Simulation summary

With DFT-LDA, we obtain for a 3-layer stack of MoS2 in AbA CaC AbA stacking (sites lettered from the bottom, anions in capitals, doped by two symmetric gates, carriers at 300 K, atoms held fixed) (remark: not checked against measurements) a share of the doped holes in layer 1 from the bottom at p$_{2D}$ = 3×10¹³ cm⁻² of 0.24, a share of the doped holes in layer 2 from the bottom at p$_{2D}$ = 3×10¹³ cm⁻² of 0.52, a share of the doped holes in layer 3 from the bottom at p$_{2D}$ = 3×10¹³ cm⁻² of 0.24, a share of the doped holes in layer 1 from the bottom at p$_{2D}$ = 1×10¹³ cm⁻² of 0.23, a share of the doped holes in layer 2 from the bottom at p$_{2D}$ = 1×10¹³ cm⁻² of 0.55 and a share of the doped holes in layer 3 from the bottom at p$_{2D}$ = 1×10¹³ cm⁻² of 0.23.